Within HSE06 ΔSCF on r²SCAN+rVV10 geometries, a C atom (in C4H12NSi; bonded to 2 H, N and C; C-N 1.48 Å, C-C 1.52 Å) of the adsorbed product of the step O-H* + SiH2(NEt2)2 → O-SiH2(NEt2)* + HNEt2 on HfO2(-111) (monoclinic, hydroxylated, 2.3 terminal OH + 2.3 bridging OH + 2.3 H2O per nm²) (coverage 0.76 × 10¹⁴ cm⁻²) (remark: not checked against measurements; the product may have lower forms) is found to have a C 1s CLS relative to the free SiH2(NEt2)2 molecule, C bound to 2 H, N and C of -0.40 eV.